Simulation summary

| compound | symmetry | system | functional | remark | top zone-centre optical mode [cm⁻¹] |
|---|---|---|---|---|---|
| B2 NiMn | - | +4.5% [111] uniaxial strain, lateral dimensions fixed | DFT (PBEsol) | without LO-TO splitting | 249 |
| In$_{6}$P$_{2}$AsSb$_{3}$ | P3m1, trigonal | - | PET-OMat-S (machine-learned potential) | without LO-TO splitting | 286 |